According to DFT-r2SCAN, HfMnCoAl [P4/nmm] has a density of 9.09 g/cm³, an energy above competing phases of 46 meV/atom and a states at Fermi level of 0.52 per eV per atom.